Simulation summary

SevenNet-l3i5 (machine-learned potential) run on MgCd5S5Se in P3m1 finished: formation energy = -0.8 eV/atom
SevenNet-l3i5 (machine-learned potential) run on Ag3F2S in Immm finished: formation energy = -0.7 eV/atom
PBEsol run on Ni3V2Zn in P4/mmm finished: formation energy = -0.2 eV/atom
rev-vdW-DF2 run on Ga2Pt2Zn in P-3m1 finished: formation energy = -0.5 eV/atom
SevenNet-0 (machine-learned potential) run on F6InTl in R-3 finished: formation energy = -2.1 eV/atom
r²SCAN run on BiCu2InSn in C2/m finished: formation energy = 0.1 eV/atom
HSE06 run on AlIn4Sb5 in R-3m finished: formation energy = 0.0 eV/atom
PBEsol run on GaNi2Y in P63/mmc finished: formation energy = -0.6 eV/atom
WC run on K2LiRb3Sb2 in R-3m (remark: doubtful: it includes the strain energy of another functional's geometry) finished: formation energy = -0.5 eV/atom
MACE-MPA-0 (machine-learned potential) run on V2ZrCo3 in P4/mmm finished: formation energy = -0.1 eV/atom
PBEsol run on GaNiTa in Cmcm finished: formation energy = -0.3 eV/atom
r²SCAN-L run on AsCNbZr in P3m1 (remark: doubtful: it includes the strain energy of another functional's geometry) finished: formation energy = -0.9 eV/atom
r²SCAN run on GaNi2Sc in Cmcm (remark: doubtful: it includes the strain energy of another functional's geometry) finished: formation energy = -0.5 eV/atom
r²SCAN+rVV10 run on F6RbTa in R-3m (remark: doubtful: it includes the strain energy of another functional's geometry) finished: formation energy = -3.5 eV/atom
r²SCAN run on Al6IrY in P4/mmm finished: formation energy = -0.6 eV/atom
MS1 run on CuNiPd4Sn2 in Pmmm (remark: doubtful: it includes the strain energy of another functional's geometry) finished: formation energy = -0.4 eV/atom
r²SCAN+D3(BJ)-ATM run on Zr2Pt2GaBi in I-42d finished: formation energy = -1.0 eV/atom
HSE06 run on As3Cu4MnY2 in P-4m2 (remark: doubtful: it includes the strain energy of another functional's geometry) finished: formation energy = -0.6 eV/atom
r²SCAN+D4 run on Bi2Ca3MgN2Zn2 in Pm (remark: doubtful: it includes the strain energy of another functional's geometry) finished: formation energy = -0.7 eV/atom
SevenNet-l3i5 (machine-learned potential) run on LaO6SbZr in P312 finished: formation energy = -2.7 eV/atom
RPA@PBEsol run on Fe3CoMnNi in P4mm (remark: doubtful: it includes the strain energy of another functional's geometry) finished: formation energy = 0.0 eV/atom
BEEF-vdW run on Sc3Se2S2 in C2/m (remark: doubtful: it includes the strain energy of another functional's geometry) finished: formation energy = -1.8 eV/atom
HSE06 run on Ag3CuSe2 in R32 (remark: doubtful: it includes the strain energy of another functional's geometry) finished: formation energy = -0.2 eV/atom
mBEEF run on CO2 in P42/mnm (remark: doubtful: it includes the strain energy of another functional's geometry) finished: formation energy = -1.4 eV/atom